DFT results

Crystal  Space group  System  measured  Functional  Remark  Result
CoNi₂Ru  P3m1  -  -  MACE-MPA-0 (machine-learned potential)  -  shear modulus (Hill average) 102.6 GPa; Young's modulus (Hill average) 264.4 GPa; elastic constant C11 376.8 GPa; elastic constant C12 166.0 GPa; elastic constant C13 110.0 GPa; elastic constant C33 356.3 GPa
TiSnSe₄  -  ultrathin sheet, ε_biax = -1% in plane  -  PBEsol  -  mean distance to the nearest neighbour 2.576 Å; height between the outermost atoms 3.183 Å; shortest distance from Sn to its first shell of neighbours 2.680 Å; longest distance from Sn to its first shell of neighbours 2.722 Å
InGa₂Al₃As₆  Pm  under +4.5% shear between [010] and [001]  -  PBEsol  -  mean distance to the nearest neighbour 2.466 Å; shortest distance from In to its first shell of neighbours 2.570 Å; longest distance from In to its first shell of neighbours 2.608 Å
BeZnS₂  P-6m2  -  -  PBEsol  -  mean electron mass 0.26 m_e
Cd₃SeTe₂  P3m1  external pressure of 3 GPa  -  PET-MAD-S 1.6 (machine-learned potential)  without LO-TO splitting  top optical phonon 193 cm-1
Ca₂TiRuO₆  I4/m  -  -  PBEsol  -  volume 11.1 Å³/atom
Se₃Cl₂  P2₁/c  -  -  GLLB-SC  doubtful  hole mass (harmonic mean over directions) 1.544 m_e
Zn5Se3Te2  Imm2  -  -  PBE+D3(BJ)  -  volume 25.1 Å³/atom
Mo3Ru5  Pmm2  +1.5% biaxial strain in the (001) plane  -  r2SCAN  -  lattice constant a 2.807 Å; lattice constant b 8.885 Å; lattice constant c 4.675 Å; density 11.30 g/cm³; mean distance to the nearest neighbour 2.703 Å; shortest distance from Mo to its first shell of neighbours 2.694 Å
zincblende BeSe  -  -2.4% [111] uniaxial strain  unstrained BeSe (zincblende, F-43m): smallest direct gap = 5.5 eV (direct gap at zone centre)  GW (G0W0@LDA)  -  computed smallest direct gap 5.444 eV
Al₅P₃As₂  I-4m2  under biaxial strain of -0.75% in the (110) plane  -  GFN1-xTB (tight binding)  -  energy relative to the unstrained cell 0.707 meV/atom; mean in-plane stress, positive in tension -0.716 GPa
HgV₂S₄  Fd-3m  -  -  MACE-MPA-0 (machine-learned potential)  -  longitudinal speed of sound in a polycrystal 4.582 km/s; transverse speed of sound in a polycrystal 2.303 km/s; elastic Debye temperature 282.5 K
PbMgSSe  Pmm2  -  -  revPBE  doubtful  hole mass (harmonic mean over directions) 0.564 m_e
A15 Mo3Pt  Pm-3n  -  -  PBEsol  -  density of states at the Fermi level 0.869 states/eV per atom
YLaSiGeO₇  P1  under biaxial strain of +3.6% in the (010) plane  -  PBEsol  -  computed smallest direct gap 4.193 eV
InTe-II  -  external pressure of 3 GPa  -  PBE+D3(BJ)  without LO-TO splitting  top optical phonon 107 cm-1
BaS  F-43m  -  BaS (Fm-3m): static permittivity = 11.3  LDA  -  static permittivity 6.5
Ba₂HgCdO₄  P4/mmm  in the unit cell of Ba₂HgZnO₄  -  PBEsol  -  mean distance to the nearest neighbour 2.190 Å; mean distance from the Cd site to its 4 nearest neighbours 1.993 Å
ZnSiO₃  Ibam  +1.5% [100] uniaxial strain  -  PBE  -  computed band gap 3.53 eV
W₃MoO₁₂  I4mm  external pressure of 6 GPa  -  LDA  -  computed smallest direct gap 0.321 eV
Sn₂GeSi  Pmm2  (001) biaxial strain, ε∥ = +2%, ε⊥ = 0  -  GFN1-xTB (tight binding)  -  lowest optical phonon at the zone centre (negative if imaginary) 36.96 cm⁻¹
MgGeN₂  P3m1  under biaxial strain of -0.5% in the (0001) plane  -  PET-MAD-S 1.6 (machine-learned potential)  -  volume 11.9 Å³/atom
RuNiSi₂  Pmc2₁  -  -  PBE  -  computed band gap 0.00 eV
gamma-InSe  R3m  -1.6% uniaxial strain along [11-20]  unstrained InSe (γ, R3m): hole mass = 0.73 m_e (in the basal plane, photoluminescence)  PBE+D3(BJ)  -  hole mass (harmonic mean over directions) 0.128 m_e; energy relative to the unstrained cell 1.291 meV/atom; uniaxial stress, positive in tension -0.891 GPa